Calculated properties

In experiments on LiScS2 (R-3m), a = 3.687, c = 18.318 Å (α-NaFeO2 type).
Q: What does PBEsol give for rhombohedral LiScS2 [#166]?
A: The a is 3.646 Å, the c is 17.98 Å, the crystallographic density Dx is 2.792 g/cm3, the mean nearest-neighbor separation is 2.571 Å, the minimum distance from S to its nearest neighbors is 2.557 Å and the maximum first-shell bond length around sulfur is 2.611 Å.